compound & symmetry & functional & formation enthalpy [eV/atom] \\
\hline
K2TlUCl8 & P2/m & r2SCAN+U & -1.82 \\
Al$_3$ZnNi$_4$ & P4/mmm & r²SCAN & -0.57 \\
Ga$_5$Pt$_3$Si & C2/c & r²SCAN & -0.61 \\
Fe4Rh & R-3m & r²SCAN & -0.12 \\
CaCo2Ga2 & I4/mmm & r²SCAN & -0.19 \\
Pb$_2$Cu$_7$As$_6$O$_{24}$ & P-1 & r2SCAN+U & -1.27 \\
Ni$_9$ScLa$_2$ & R-3m & r²SCAN & -0.26 \\
LaY3Ru & P-1 & r²SCAN & -0.18 \\
C$_3$H$_{10}$CuO$_8$ & P-1 & r2SCAN+rVV10 & -0.96 \\
KBiCu2F8 & No. 97 & r²SCAN & -2.31 \\
ZnBaOTe & P3m1 & r2SCAN+rVV10 & -1.84 \\
Zn$_{12}$Cu$_6$Fe & R-3 & r²SCAN & -0.06 \\